First-principles data

[HSE06] an O vacancy with added H near the interface of amorphous HfO2 on amorphous SiO2, 1.2 Å into the amorphous HfO2 from interface 1 (remark: one site in one model; the passivant doesn't stay bonded at the defect; includes a wider rearrangement of the stack; this method missed its lab check): thermodynamic transition level ε(+3/+1) relative to the valence band maximum of amorphous HfO₂ = 3.08 eV
[HSE06] oxygen vacancy near the a-HfO₂/a-Al₂O₃ interface, d = 1.7 Å from interface 2 into a-HfO₂, first shell 1 Al / 2 Hf (remark: one site in one model; a metastable level; the glass itself may hold the carrier; includes a wider rearrangement of the stack; the carrier is trapped on other atoms nearby; not converged with the cell's size; this method missed its lab check): thermodynamic transition level ε(+1/-1) relative to the valence band maximum of amorphous HfO₂ = 4.84 eV